Simulation summary

harmonic transition-state theory on RPBE//rev-vdW-DF2 run on the reaction RhCl(CO)* → RhCl* + CO* on Rh(100) finished: log10 of the forward rate constant in s⁻¹ (200 °C) = 8.5, log10 of the forward rate constant in s⁻¹ (300 °C) = 9.3, log10 of the forward rate constant in s⁻¹ (400 °C) = 9.8, log10 of the backward rate constant in s⁻¹ (300 °C, per site at unit coverages) = 8.2